Compound  Symmetry  System  Theory  Energy relative to the unstrained cell [meV/atom]  Shear stress [GPa]
SnGe  Pmma  +1.5% shear strain between [100] and [010]  GFN1-xTB (tight binding)  0.396  0.290